Simulation summary

O interstitial near the amorphous HfO2/amorphous In2O3 interface, 1.1 Å into the amorphous In2O3 from interface 2, bonded to 2 In + 1 O at charge +2, bonded to 1 Hf + 3 In at charge -2, Fermi level at the VBM of amorphous In2O3, against O2 molecules
functional: hybrid DFT (HSE06)
remark: one site in one model; includes a wider rearrangement of the stack; the defect moves or rebonds away from this site; not converged with the cell's size; its depth differs with its charge; not checked against measurements
formation energy (q = +2): -2.39 eV

amorphous Ga-Zn-O with Ga:Zn = 2:1, O atom (bonded to 2 Ga and 1 Zn at 1.80 to 1.98 Å), defect-free quenched configuration #6
functional: LAK on r2SCAN geometries
remark: such values missed their lab check; a learned potential made the glass
¹⁷O NMR quadrupolar coupling parameter C_Q: 4.93 MHz

dimerized Si0.5Ge0.5(100)-(2×1) with all dimer atoms singly capped by chlorine, etch step (*Ge)GeCl3 + Cl2(g) → *GeCl + GeCl4(g) (Cl2 breaking the last Ge-Ge back bond; once the site has reacted with 2 Cl2), cleaving the 2.57 Å bond of the Ge initially bound to Cl (2.17, 2.17, 2.19 Å) and a second Ge (2.57 Å), 1.22 nm² slab cell
functional: rev-vdW-DF2//r2SCAN+rVV10
remark: not checked against measurements; includes the strain of a crowded layer; may include the relief of strain in an etched pit; one random arrangement of the alloy
relative energy of the separated products (separated reactants = 0): -2.75 eV

α-cristobalite SiO2(101) with 4.9 Si–H per nm², one impact of a neutral 25 eV Ar atom, normal incidence, aim point 0.1 Å from the highest-lying Si, line–atom distances 0.68 Å (H, 1.3 Å above top) and 0.10 Å (Si, at top), 0 K slab, depth = distance below the highest host atom, negative when above
functional: r2SCAN molecular dynamics
remark: one trajectory, not a mean
depth of the incident particle at 51.2 fs: -1.10 angstrom
depth of the incident particle at 78.4 fs: -1.66 angstrom
depth of the incident particle at 103.8 fs: -2.24 angstrom